Y$_2$NiAlGe$_5$ (space group Amm2, #38) by anisotropic Eliashberg theory in r2SCAN -> superconducting temperature by anisotropic Eliashberg theory in r2SCAN, with any correction for spin-orbit coupling 3.2 K